Compound & Symmetry & System & Theory & Result \\
\hline
MnFeGe & Pmmn & (010) surface, MnFeGe termination above MnFeGe & r²SCAN & Mn surface-atom displacement along the outward normal, referenced to the slab center -0.11 Å; Fe surface-atom displacement along the outward normal, referenced to the slab center -0.09 Å; Ge surface-atom displacement along the outward normal, referenced to the slab center 0.18 Å \\
La$_{7}$GaBi$_{2}$N$_{2}$ & I4/mmm & (001) surface, La termination above Bi & r²SCAN+rVV10 & La surface-atom displacement along the outward normal, referenced to the slab center -0.09 Å \\
SrGa4O7 & C2/c & (110) surface, ending in GaO over O & r²SCAN & Ga surface-atom displacement along the outward normal, referenced to the slab center -0.50 Å; O surface-atom displacement along the outward normal, referenced to the slab center 0.01 Å \\
Sc$_{5}$BSe$_{4}$ & I4/m & (110) surface, Se termination above Sc & r²SCAN & Se surface-atom displacement along the outward normal, referenced to the slab center 0.09 Å \\
Gd2Re3B6 & C2/c & (001) surface, ending in half a plane of Re over Gd & r²SCAN & Re surface-atom displacement along the outward normal, referenced to the slab center -0.30 Å \\
Nb3VSe6 & P6322 & (10-10) surface, ending in half a plane of Nb2Se4 over Nb2VSe4 & r²SCAN & Nb surface-atom displacement along the outward normal, referenced to the slab center -0.54 Å \\
n = 2 Ruddlesden–Popper Ba$_{3}$Hf$_{2}$S$_{7}$ & - & (101) surface, a half layer of S termination above HfS, S and Ba & r²SCAN+rVV10 & S surface-atom displacement along the outward normal, referenced to the slab center -0.16 Å \\
aphthitalite (K$_{3}$Na(SO$_{4}$)$_{2}$) & - & (11$\bar{2}$0) surface, 2 O termination above K$_{3}$NaS$_{2}$O$_{4}$ & r²SCAN & O surface-atom displacement along the outward normal, referenced to the slab center -0.02 Å \\